Calculated properties

SrZn2As2 [P-3m1], Zn on As's site by HSE06 hybrid DFT -> ε(2+/+) − Ev 0.06 eV, Ec − ε(2+/+) 1.08 eV, ε(+/0) − Ev 0.43 eV, Ec − ε(+/0) 0.71 eV, ε(0/-) − Ev 0.62 eV, Ec − ε(0/-) 0.53 eV
trigonal AgScSe₂ [P3̄m1, no. 164], Zr replacing Sc by HSE06 hybrid DFT (remark: further charges may be stable) -> ε(+/0) − Ev 1.32 eV, Ec − ε(+/0) 0.20 eV
InP, P on the In site by HSE06 hybrid DFT -> ε(2+/+) − Ev 0.89 eV, Ec − ε(2+/+) 0.52 eV, ε(+/0) − Ev 1.09 eV, Ec − ε(+/0) 0.32 eV
amorphous AlN, Ir replacing Al, site-averaged by HSE06 hybrid DFT (remark: this method failed its lab check in oxides; a learned potential made the glass) -> ε(2+/+) − Ev 0.51 eV, Ec − ε(2+/+) 3.01 eV, ε(+/0) − Ev 1.13 eV, Ec − ε(+/0) 2.39 eV, ε(0/-) − Ev 2.10 eV, Ec − ε(0/-) 1.42 eV
rock-salt SrO [Fm-3m], Y on Sr's site by r2SCAN with HSE06 band edges (remark: further charges may be stable) -> ε(+/0) − Ev 4.77 eV
trigonal SrGeTeO₆ [P312, no. 149], interstitial O by r2SCAN with HSE06 band edges -> ε(0/2-) − Ev 4.17 eV, Ec − ε(0/2-) 0.96 eV
Ca2B6O11 [P21/c], C on O's site, site 4e at 0.11 0.64 0.03 by r2SCAN with HSE06 band edges (remark: further charges may be stable) -> ε(4+/2+) − Ev 0.87 eV, Ec − ε(4+/2+) 6.65 eV
Cu2ZnGeTe4 [I-4], Ni on Zn's site by HSE06 hybrid DFT -> ε(0/-) − Ev 0.37 eV, Ec − ε(0/-) 0.17 eV
orthorhombic Al₄SnO₇ [Pmn2₁, no. 31], interstitial Sn by HSE06 hybrid DFT (remark: further charges may be stable) -> ε(2+/+) − Ev 1.95 eV, Ec − ε(2+/+) 2.72 eV, ε(+/0) − Ev 2.92 eV, Ec − ε(+/0) 1.75 eV
bulk Janus 3R-MoSeS, vacancy on the S sublattice by HSE06 hybrid DFT -> ε(-/2-) − Ev 1.24 eV, Ec − ε(-/2-) 0.14 eV
rhombohedral LaAlO3 [R-3c], Ca on La's site next to a vacancy of O by HSE06 hybrid DFT (remark: a level of Ca_La–v_O may be missing) -> ε(2+/+) − Ev 0.04 eV, Ec − ε(2+/+) 5.43 eV, ε(+/0) − Ev 3.81 eV, Ec − ε(+/0) 1.65 eV, ε(0/-) − Ev 4.14 eV, Ec − ε(0/-) 1.32 eV
MgB2C2 [Cmce], B on C's site, site 8f at 0 0.08 0.77 by HSE06 hybrid DFT -> ε(+/0) − Ev 0.02 eV, Ec − ε(+/0) 1.87 eV, ε(0/-) − Ev 0.45 eV, Ec − ε(0/-) 1.44 eV
monoclinic GaAl₂P₃ [Cc, no. 9], vacancy on the Ga sublattice by r2SCAN with HSE06 band edges (remark: further charges may be stable) -> ε(3+/+) − Ev 0.55 eV, Ec − ε(3+/+) 1.74 eV, ε(+/-) − Ev 1.06 eV, Ec − ε(+/-) 1.23 eV
wolframite-type GaTaO4 [P2/c], V on Ta's site by r2SCAN with HSE06 band edges (remark: further charges may be stable) -> ε(4+/3+) − Ev 0.46 eV
monoclinic RuPSe [P2₁/c, no. 14], Br replacing Se by DD-RSH-CAM -> ε(+/0) − Ev 0.17 eV, Ec − ε(+/0) 0.46 eV, ε(0/-) − Ev 0.44 eV, Ec − ε(0/-) 0.19 eV
amorphous InGaZnO₄, Si replacing O, site-averaged by HSE06 hybrid DFT (remark: this method failed its lab check; a learned potential made the glass; only 1 of 6 sites gave a value) -> ε(0/-) − Ev 3.72 eV, Ec − ε(0/-) -1.02 eV
amorphous TiO2, interstitial B, mean over sites by HSE06 hybrid DFT (remark: this method failed its lab check; a learned potential made the glass; the carrier often lies away from the defect) -> ε(3+/2+) − Ev 3.32 eV, Ec − ε(3+/2+) 0.92 eV, ε(2+/+) − Ev 3.55 eV, Ec − ε(2+/+) 0.69 eV, ε(3+/+) − Ev 3.43 eV, Ec − ε(3+/+) 0.81 eV
tetragonal RuGa₃ [P4₂/mnm, no. 136], Sn replacing Ga, Wyckoff 8j, x = 0.35, y = 0.35, z = 0.27 by HSE06 hybrid DFT -> ε(+/0) − Ev 0.63 eV, Ec − ε(+/0) 0.17 eV, ε(0/-) − Ev 0.70 eV, Ec − ε(0/-) 0.10 eV
scheelite-type YVO₄, Si replacing vanadium by HSE06 hybrid DFT -> ε(0/-) − Ev 0.95 eV, Ec − ε(0/-) 3.45 eV
fergusonite LaNbO₄ [C2/c, no. 15], interstitial Nb by r2SCAN with HSE06 band edges -> ε(2+/+) − Ev 3.59 eV, Ec − ε(2+/+) 1.78 eV, ε(+/0) − Ev 4.30 eV, Ec − ε(+/0) 1.07 eV, ε(0/-) − Ev 4.56 eV, Ec − ε(0/-) 0.81 eV
monoclinic Ti₂RhIrAs₂ [Pm, no. 6], N replacing As, 1b (0.12, 0.5, 0.88) by DD-RSH-CAM -> ε(0/-) − Ev 0.37 eV
tetragonal BaHfN₂ [P4/nmm, no. 129], Nb replacing Hf by r2SCAN with HSE06 band edges (remark: further charges may be stable) -> ε(+/0) − Ev 2.16 eV, Ec − ε(+/0) 0.13 eV
orthorhombic Sr₂MgSb₂ [Cmc2₁, no. 36], H in an interstitial position by DD-RSH-CAM -> ε(+/-) − Ev 0.70 eV, Ec − ε(+/-) 0.78 eV
orthorhombic BaZnSnS₄ [Fdd2, no. 43], vacancy on the Ba sublattice, Wyckoff position 8a (0, 0, 0.5) by HSE06 hybrid DFT -> ε(4+/2+) − Ev 0.44 eV, Ec − ε(4+/2+) 2.97 eV